{"compound": "MoSeTe", "space_group": "P-6m2", "system": "Nb substituting for Mo (next to 3 Se and 3 Te), 25% Nb", "method": "rev-vdW-DF2", "length of lattice vector a [Å]": 3.451, "unit-cell edge length c [Å]": 27.00, "mean dopant-site bond length (CN = 6) [Å]": 2.690, "relative change in mean atomic volume [%]": 1.547}